Computed values

Q: What does r2SCAN give for the (103) face of praseodymium rhodium germanide PrRh2Ge2 (#139) (Rh termination above Ge)?
A: The surface energy γ is 1.28 J m⁻².

Q: What does r2SCAN give for a neutral Si vacancy in α-Ta5Si3 (I4/mcm) (site 4a at 0 0 0.25, Si-rich)?
A: The defect formation enthalpy ΔHf is 3.14 eV.

Task: estimate the r2SCAN result for the (001) surface of Hf2Pt3 (I4/mmm) (ending in Pt over Hf).
Answer: out-of-plane displacement of outer platinum atoms (positive away from the slab centre) 0.01 angstrom

Q: What does r²SCAN with HSE06 band edges give for N at the O position (N(O)) in lead titanium oxide Pb5Ti5O14 (#1) (1a site at (0.8, 0.89, 0.59)) (remark: further charges may be stable)?
A: The (+/-) level relative to the valence band maximum is 0.58 eV and the (+/-) level's depth below the conduction band minimum is 0.80 eV.

Q: What does r2SCAN give for the (100) face of TiW intermetallic (#227) (TiW termination above TiW)?
A: The average surface stress (fxx + fyy)/2 (positive in tension) is 1.7 N/m.

Task: estimate the r2SCAN result for the (110) face of lithium germanide LiGe (#88) (Li termination above Ge).
Answer: workfunction 3.75 eV

Task: estimate the r²SCAN+U result for the (010) face of barium magnesium manganese fluoride BaMgMnF7 (#14) (F termination above F (out of 3 F), 2 F (out of 3 F) and Mg).
Answer: average surface stress (fxx + fyy)/2 (positive in tension) 0.4 N/m

Q: What does r2SCAN give for a chemically disordered alloy of CrNbB3 (#63)?
A: The average sphere-integrated spin moment magnitude per Cr atom is 1.81 μ_B.

Q: What does r²SCAN+rVV10 give for the defect chalcopyrite zinc aluminum telluride (100) surface (2 Te termination above ZnAl2)?
A: The surface energy γ is 0.57 J m⁻².

Task: estimate the r2SCAN result for the bismuth nickel oxide Bi12NiO20 (#197).
Answer: magnetic moment 0.12 Bohr magnetons per atom

Task: estimate the r²SCAN with HSE06 band edges result for the Ti vacancy (V(Ti)) in hafnium titanium oxide Hf3TiO8 (#2) (at the defect's most favorable μ limit) (remark: further charges may be stable).
Answer: midgap formation energy 4.12 eV

Q: What does r²SCAN with HSE06 band edges give for the Zn vacancy (V(Zn)) in zinc beryllium selenide Zn3BeSe4 (#215) (remark: further charges may be stable)?
A: The luminescence band width at 300 K for capture of an electron by the defect with charge -1 is 0.35 eV.

Q: What does HSE06 give for the (001) face of barium aluminum oxide Ba2Al6O11 (#58) (2 O (out of AlO4) termination above 2 Al, from the bulk band edges)?
A: The ionization energy is 7.21 eV.

Task: estimate the r²SCAN+rVV10 result for aluminum monosulfide (#166).
Answer: E_exfol 14.7 meV/Å^2, per-atom exfoliation energy 41 meV/atom, ionisation energy I of the free-standing layer 6.36 eV and monolayer electron affinity 3.94 eV

Task: estimate the r2SCAN result for a chemically disordered alloy of Al3BC3 (#166) (remark: The cell didn't keep the structure that is given, since its atoms lie 0.30 Å (rms) from their sites, so its values are those of a distorted form).
Answer: mean bond length dav(Al–C) 1.96 angstrom and mean bond length dav(B–C) 1.65 angstrom

Task: estimate the r²SCAN with HSE06 band edges result for Li at the Zn position (Li(Zn)) in zinc beryllium selenide ZnBe2Se3 (#9) (at the defect's most favorable μ limit).
Answer: midgap formation energy -0.35 eV

Task: estimate the r²SCAN+rVV10 result for a chemically disordered alloy of Sn0.636Si0.364Se2 (#164).
Answer: heat of mixing 28.1 meV/atom, interaction parameter of mixing Ω_mix 0.364 eV per shared site, mass per unit volume 5.45 g/cm³ and volume in excess of the Vegard's law prediction 0.7 %

Q: What does r2SCAN give for the (100) face of calcium ruthenium oxide Ca4Ru2O9 (#14) (half a plane of Ca termination above O and CaO)?
A: The local magnetic moment of the topmost Ru atoms is 1.35 μ_B.

Task: estimate the r2SCAN result for the (101) face of CoGa5 intermetallic (#140) (Ga termination above Co and, on the other side, 3 Ga termination above Ga).
Answer: average surface energy of the two slab faces 1.13 J m⁻² and half the trace of the mean surface stress tensor (tensile positive) 0.6 N/m

Q: What does HSE06 give for the (110) face of silver indium gallium selenide Ag3InGa2Se6 (#82) (Se termination above Ag3Ga3Se4, from the bulk band edges)?
A: The ionization energy is 6.03 eV.

Task: estimate the PBE0 result for a complex of S at the N position and Ti at the Al position (S(N)–Ti(Al)) in 2H-aluminum nitride (remark: at or just beyond a band edge in HSE06).
Answer: (0/-) level relative to the valence band maximum 6.13 eV and (0/-) level's depth below the conduction band minimum 0.19 eV

Q: What does r2SCAN give for the low-temperature phase manganese bismuth (10-10) surface (#194) (Bi termination above 2 Mn)?
A: The average surface stress (fxx + fyy)/2 (positive in tension) is 0.7 N/m.

Task: estimate the r²SCAN+U result for the (100) face of manganese tin oxide Mn2Sn3O8 (#12) (Mn termination above 2 O).
Answer: out-of-plane displacement of outer manganese atoms (positive away from the slab centre) -0.52 angstrom

Task: estimate the HSE06 result for Si on N's site next to interstitial O in beta-Si3N4 (P63/m) (remark: Si_N–O_i(+3) can rearrange into a lower defect; the host may rearrange around Si_N–O_i(+3); Si_N–O_i can rearrange into a lower defect; shallow levels aren't counted).
Answer: most positive stable charge state 3 e